Crystal, Symmetry, Case, Functional, Remark, Result
Ba3SeS2, Immm, electrons, HSE06 + SOC, -, S at carrier concentration 1e+18 cm⁻³ and T = 900 K -640 μV K⁻¹; S at carrier concentration 1e+19 cm⁻³ and T = 900 K -442 μV K⁻¹; S at carrier concentration 1e+20 cm⁻³ and T = 900 K -248 μV K⁻¹; S at carrier concentration 1e+21 cm⁻³ and T = 900 K -89 μV K⁻¹
rhombohedral Sr2CaAs2O8, R-3m, valence-band holes, r²SCAN + SOC, -, S at carrier concentration 1e+18 cm⁻³ and T = 900 K 862 μV K⁻¹; S at carrier concentration 1e+19 cm⁻³ and T = 900 K 664 μV K⁻¹; S at carrier concentration 1e+20 cm⁻³ and T = 900 K 466 μV K⁻¹; S at carrier concentration 1e+21 cm⁻³ and T = 900 K 270 μV K⁻¹
monoclinic CuGe2P3, Cc, free carriers (electrons), r²SCAN + SOC, "The undoped crystal's own electrons and holes change the coefficient by 10 μV/K or more up to 10¹⁸ per cm³ at 300 K, up to 10¹⁹ at 600 K and up to 10²⁰ at 900 K, and the second set's often at heavier doping and lower temperature too. Those values hang on the gap, and on giving electrons and holes the same relaxation time. r2SCAN usually makes a gap too narrow. HSE06 gives these bands a gap of 0.64 eV", S at carrier concentration 1e+18 cm⁻³ and T = 900 K -25 μV K⁻¹; S at carrier concentration 1e+19 cm⁻³ and T = 900 K -93 μV K⁻¹; S at carrier concentration 1e+20 cm⁻³ and T = 900 K -185 μV K⁻¹; S at carrier concentration 1e+21 cm⁻³ and T = 900 K -112 μV K⁻¹
orthorhombic BaSi2O2N2, Pbcn, valence-band holes, HSE06 + SOC, -, S at carrier concentration 1e+18 cm⁻³ and T = 900 K 757 μV K⁻¹; S at carrier concentration 1e+19 cm⁻³ and T = 900 K 559 μV K⁻¹; S at carrier concentration 1e+20 cm⁻³ and T = 900 K 363 μV K⁻¹; S at carrier concentration 1e+21 cm⁻³ and T = 900 K 185 μV K⁻¹
hexagonal CuSrSb, P63/mmc, valence-band holes, HSE06 + SOC, -, S at carrier concentration 1e+18 cm⁻³ and T = 900 K 63 μV K⁻¹; S at carrier concentration 1e+19 cm⁻³ and T = 900 K 99 μV K⁻¹; S at carrier concentration 1e+20 cm⁻³ and T = 900 K 109 μV K⁻¹
CsC2N5, C2/c, electrons, HSE06 + SOC, -, S at carrier concentration 1e+18 cm⁻³ and T = 900 K -783 μV K⁻¹; S at carrier concentration 1e+19 cm⁻³ and T = 900 K -584 μV K⁻¹; S at carrier concentration 1e+20 cm⁻³ and T = 900 K -386 μV K⁻¹; S at carrier concentration 1e+21 cm⁻³ and T = 900 K -188 μV K⁻¹
Ruddlesden-Popper HfSr2O4, -, valence-band holes, r²SCAN + SOC, -, S at carrier concentration 1e+18 cm⁻³ and T = 900 K 838 μV K⁻¹; S at carrier concentration 1e+19 cm⁻³ and T = 900 K 640 μV K⁻¹; S at carrier concentration 1e+20 cm⁻³ and T = 900 K 442 μV K⁻¹; S at carrier concentration 1e+21 cm⁻³ and T = 900 K 248 μV K⁻¹
tetragonal strontium disulfide, I4/mcm, valence-band holes, HSE06 + SOC, -, S at carrier concentration 1e+18 cm⁻³ and T = 900 K 599 μV K⁻¹; S at carrier concentration 1e+19 cm⁻³ and T = 900 K 402 μV K⁻¹; S at carrier concentration 1e+20 cm⁻³ and T = 900 K 214 μV K⁻¹; S at carrier concentration 1e+21 cm⁻³ and T = 900 K 83 μV K⁻¹
cubic ordered Mg0.75Cd0.25S, P-43m, valence-band holes, HSE06 + SOC, -, S at carrier concentration 1e+18 cm⁻³ and T = 900 K 819 μV K⁻¹; S at carrier concentration 1e+19 cm⁻³ and T = 900 K 620 μV K⁻¹; S at carrier concentration 1e+20 cm⁻³ and T = 900 K 423 μV K⁻¹; S at carrier concentration 1e+21 cm⁻³ and T = 900 K 229 μV K⁻¹
trigonal Ga2BaH2, P-3m1, valence-band holes, r²SCAN + SOC, "The undoped crystal's own electrons and holes change the coefficient by 10 μV/K or more up to 10²⁰ per cm³ at 300 K, up to 10²⁰ at 600 K and up to 10²⁰ at 900 K, and the second set's often at heavier doping and lower temperature too. Those values, of which some even have their sign reversed, hang on the overlap, and on giving electrons and holes the same relaxation time. r2SCAN can close a real gap. HSE06 gives these bands no gap", S at carrier concentration 1e+18 cm⁻³ and T = 900 K -29 μV K⁻¹; S at carrier concentration 1e+19 cm⁻³ and T = 900 K -28 μV K⁻¹; S at carrier concentration 1e+20 cm⁻³ and T = 900 K -9 μV K⁻¹; S at carrier concentration 1e+21 cm⁻³ and T = 900 K 54 μV K⁻¹
orthorhombic AlGaInSb3, Imm2, free carriers (electrons), r²SCAN + SOC, "The undoped crystal's own electrons and holes change the coefficient by 10 μV/K or more up to 10¹⁸ per cm³ at 900 K, and the second set's often at heavier doping and lower temperature too. Those values hang on the gap, and on giving electrons and holes the same relaxation time. r2SCAN usually makes a gap too narrow. HSE06 gives these bands a gap of 0.72 eV", S at carrier concentration 1e+18 cm⁻³ and T = 900 K -328 μV K⁻¹; S at carrier concentration 1e+19 cm⁻³ and T = 900 K -335 μV K⁻¹; S at carrier concentration 1e+20 cm⁻³ and T = 900 K -196 μV K⁻¹
normal spinel magnesium orthostannate, -, valence-band holes, r²SCAN + SOC, -, S at carrier concentration 1e+18 cm⁻³ and T = 900 K 869 μV K⁻¹; S at carrier concentration 1e+19 cm⁻³ and T = 900 K 671 μV K⁻¹; S at carrier concentration 1e+20 cm⁻³ and T = 900 K 473 μV K⁻¹; S at carrier concentration 1e+21 cm⁻³ and T = 900 K 276 μV K⁻¹
orthorhombic SnAg2SiS4, Pmn21, valence-band holes, HSE06 + SOC, -, S at carrier concentration 1e+18 cm⁻³ and T = 900 K 708 μV K⁻¹; S at carrier concentration 1e+19 cm⁻³ and T = 900 K 509 μV K⁻¹; S at carrier concentration 1e+20 cm⁻³ and T = 900 K 312 μV K⁻¹; S at carrier concentration 1e+21 cm⁻³ and T = 900 K 124 μV K⁻¹
Al4SiO8, C2/m, holes, HSE06 + SOC, "The holes are so heavy that they may hop rather than move in bands, which the calculation assumes", S at carrier concentration 1e+18 cm⁻³ and T = 900 K 803 μV K⁻¹; S at carrier concentration 1e+19 cm⁻³ and T = 900 K 604 μV K⁻¹; S at carrier concentration 1e+20 cm⁻³ and T = 900 K 406 μV K⁻¹; S at carrier concentration 1e+21 cm⁻³ and T = 900 K 208 μV K⁻¹
Al4TiO8, C2/m, holes, r²SCAN + SOC, "The holes are so heavy that they may hop rather than move in bands, which the calculation assumes", S at carrier concentration 1e+18 cm⁻³ and T = 900 K 846 μV K⁻¹; S at carrier concentration 1e+19 cm⁻³ and T = 900 K 648 μV K⁻¹; S at carrier concentration 1e+20 cm⁻³ and T = 900 K 449 μV K⁻¹; S at carrier concentration 1e+21 cm⁻³ and T = 900 K 252 μV K⁻¹
orthorhombic InScBa2S5, Cmc21, valence-band holes, r²SCAN + SOC, -, S at carrier concentration 1e+18 cm⁻³ and T = 900 K 759 μV K⁻¹; S at carrier concentration 1e+19 cm⁻³ and T = 900 K 560 μV K⁻¹; S at carrier concentration 1e+20 cm⁻³ and T = 900 K 364 μV K⁻¹; S at carrier concentration 1e+21 cm⁻³ and T = 900 K 182 μV K⁻¹
Tm2CdGe2, P4/mbm, electrons, HSE06 hybrid DFT, -, S at carrier concentration 1e+18 cm⁻³ and T = 900 K 6 μV K⁻¹; S at carrier concentration 1e+19 cm⁻³ and T = 900 K 6 μV K⁻¹; S at carrier concentration 1e+20 cm⁻³ and T = 900 K 6 μV K⁻¹; S at carrier concentration 1e+21 cm⁻³ and T = 900 K 7 μV K⁻¹
Li2CaSiO4, I-42m, electrons, HSE06 + SOC, -, S at carrier concentration 1e+18 cm⁻³ and T = 900 K -549 μV K⁻¹; S at carrier concentration 1e+19 cm⁻³ and T = 900 K -352 μV K⁻¹; S at carrier concentration 1e+20 cm⁻³ and T = 900 K -169 μV K⁻¹
tetragonal RuTbAsO, P4/nmm, valence-band holes, r²SCAN + SOC, "The undoped crystal's own electrons and holes change the coefficient by 10 μV/K or more up to 10²¹ per cm³ at 300 K, up to 10²¹ at 600 K and up to 10²¹ at 900 K, and the second set's often at heavier doping and lower temperature too. Those values hang on the overlap, and on giving electrons and holes the same relaxation time. r2SCAN can close a real gap. In the DFT code and without spin-orbit coupling, HSE06 gives these bands no gap", S at carrier concentration 1e+18 cm⁻³ and T = 900 K 10 μV K⁻¹; S at carrier concentration 1e+19 cm⁻³ and T = 900 K 10 μV K⁻¹; S at carrier concentration 1e+20 cm⁻³ and T = 900 K 10 μV K⁻¹; S at carrier concentration 1e+21 cm⁻³ and T = 900 K 7 μV K⁻¹
beta-Cu4BaS3, -, free carriers (electrons), r²SCAN + SOC, "The undoped crystal's own electrons and holes change the coefficient by 10 μV/K or more up to 10¹⁸ per cm³ at 300 K, up to 10¹⁹ at 600 K and up to 10¹⁹ at 900 K, and the second set's often at heavier doping and lower temperature too. Those values hang on the gap, and on giving electrons and holes the same relaxation time. r2SCAN usually makes a gap too narrow. HSE06 gives these bands a gap of 0.88 eV", S at carrier concentration 1e+18 cm⁻³ and T = 900 K -34 μV K⁻¹; S at carrier concentration 1e+19 cm⁻³ and T = 900 K -88 μV K⁻¹; S at carrier concentration 1e+20 cm⁻³ and T = 900 K -134 μV K⁻¹
hexagonal potassium hexafluorotitanate(IV), P63mc, free carriers (electrons), r²SCAN + SOC, "The electrons are so heavy that they may hop rather than move in bands, which the calculation assumes", S at carrier concentration 1e+18 cm⁻³ and T = 900 K -923 μV K⁻¹; S at carrier concentration 1e+19 cm⁻³ and T = 900 K -725 μV K⁻¹; S at carrier concentration 1e+20 cm⁻³ and T = 900 K -526 μV K⁻¹; S at carrier concentration 1e+21 cm⁻³ and T = 900 K -326 μV K⁻¹
orthorhombic WZnCa2N4, Pmn21, free carriers (electrons), r²SCAN + SOC, -, S at carrier concentration 1e+18 cm⁻³ and T = 900 K -718 μV K⁻¹; S at carrier concentration 1e+19 cm⁻³ and T = 900 K -520 μV K⁻¹; S at carrier concentration 1e+20 cm⁻³ and T = 900 K -321 μV K⁻¹; S at carrier concentration 1e+21 cm⁻³ and T = 900 K -127 μV K⁻¹
orthorhombic silver(I) sulfide, Cmcm, free carriers (electrons), HSE06 + SOC, -, S at carrier concentration 1e+18 cm⁻³ and T = 900 K -576 μV K⁻¹; S at carrier concentration 1e+19 cm⁻³ and T = 900 K -381 μV K⁻¹; S at carrier concentration 1e+20 cm⁻³ and T = 900 K -205 μV K⁻¹; S at carrier concentration 1e+21 cm⁻³ and T = 900 K -103 μV K⁻¹
monoclinic CaSr5O6, C2/m, free carriers (electrons), r²SCAN + SOC, -, S at carrier concentration 1e+18 cm⁻³ and T = 900 K -661 μV K⁻¹; S at carrier concentration 1e+19 cm⁻³ and T = 900 K -463 μV K⁻¹; S at carrier concentration 1e+20 cm⁻³ and T = 900 K -268 μV K⁻¹; S at carrier concentration 1e+21 cm⁻³ and T = 900 K -96 μV K⁻¹
monoclinic Ag2TeSe2S, Cc, valence-band holes, HSE06 + SOC, -, S at carrier concentration 1e+18 cm⁻³ and T = 900 K 683 μV K⁻¹; S at carrier concentration 1e+19 cm⁻³ and T = 900 K 497 μV K⁻¹; S at carrier concentration 1e+20 cm⁻³ and T = 900 K 302 μV K⁻¹; S at carrier concentration 1e+21 cm⁻³ and T = 900 K 130 μV K⁻¹
AgInSeS, I212121, electrons, r²SCAN + SOC, "The undoped crystal's own electrons and holes change the coefficient by 10 μV/K or more up to 10¹⁸ per cm³ at 900 K, and the second set's often at heavier doping and lower temperature too. Those values hang on the gap, and on giving electrons and holes the same relaxation time. r2SCAN usually makes a gap too narrow. HSE06 gives these bands a gap of 1.23 eV", S at carrier concentration 1e+18 cm⁻³ and T = 900 K -319 μV K⁻¹; S at carrier concentration 1e+19 cm⁻³ and T = 900 K -185 μV K⁻¹; S at carrier concentration 1e+20 cm⁻³ and T = 900 K -69 μV K⁻¹
monoclinic BaHfP2O8, C2/m, free carriers (electrons), HSE06 + SOC, -, S at carrier concentration 1e+18 cm⁻³ and T = 900 K -727 μV K⁻¹; S at carrier concentration 1e+19 cm⁻³ and T = 900 K -529 μV K⁻¹; S at carrier concentration 1e+20 cm⁻³ and T = 900 K -332 μV K⁻¹; S at carrier concentration 1e+21 cm⁻³ and T = 900 K -145 μV K⁻¹
monoclinic Ga2ZnSe2S2, C2, free carriers (electrons), HSE06 + SOC, -, S at carrier concentration 1e+18 cm⁻³ and T = 900 K -445 μV K⁻¹; S at carrier concentration 1e+19 cm⁻³ and T = 900 K -254 μV K⁻¹; S at carrier concentration 1e+20 cm⁻³ and T = 900 K -112 μV K⁻¹
orthorhombic AlBiSr2S5, Cmc21, valence-band holes, r²SCAN + SOC, -, S at carrier concentration 1e+18 cm⁻³ and T = 900 K 731 μV K⁻¹; S at carrier concentration 1e+19 cm⁻³ and T = 900 K 533 μV K⁻¹; S at carrier concentration 1e+20 cm⁻³ and T = 900 K 335 μV K⁻¹; S at carrier concentration 1e+21 cm⁻³ and T = 900 K 140 μV K⁻¹
Hf2Ni2AlSb, I-42d, electrons, r²SCAN + SOC, "The undoped crystal's own electrons and holes change the coefficient by 10 μV/K or more up to 10¹⁸ per cm³ at 600 K and up to 10¹⁹ at 900 K, and the second set's often at heavier doping and lower temperature too. Those values hang on the gap, and on giving electrons and holes the same relaxation time. HSE06 gives these bands a gap of 0.59 eV", S at carrier concentration 1e+18 cm⁻³ and T = 900 K -275 μV K⁻¹; S at carrier concentration 1e+19 cm⁻³ and T = 900 K -341 μV K⁻¹; S at carrier concentration 1e+20 cm⁻³ and T = 900 K -299 μV K⁻¹; S at carrier concentration 1e+21 cm⁻³ and T = 900 K -129 μV K⁻¹
YAgO2, P63/mmc, holes, r²SCAN + SOC, -, S at carrier concentration 1e+18 cm⁻³ and T = 900 K 868 μV K⁻¹; S at carrier concentration 1e+19 cm⁻³ and T = 900 K 669 μV K⁻¹; S at carrier concentration 1e+20 cm⁻³ and T = 900 K 471 μV K⁻¹; S at carrier concentration 1e+21 cm⁻³ and T = 900 K 271 μV K⁻¹
hexagonal WO3, P6/mmm, holes, r²SCAN + SOC, "The undoped crystal's own electrons and holes change the coefficient by 10 μV/K or more up to 10¹⁸ per cm³ at 600 K and up to 10¹⁹ at 900 K, and the second set's often at heavier doping and lower temperature too. Those values, of which some even have their sign reversed, hang on the gap, and on giving electrons and holes the same relaxation time. r2SCAN usually makes a gap too narrow. HSE06 gives these bands a gap of 1.68 eV", S at carrier concentration 1e+18 cm⁻³ and T = 900 K -254 μV K⁻¹; S at carrier concentration 1e+19 cm⁻³ and T = 900 K 516 μV K⁻¹; S at carrier concentration 1e+20 cm⁻³ and T = 900 K 420 μV K⁻¹; S at carrier concentration 1e+21 cm⁻³ and T = 900 K 223 μV K⁻¹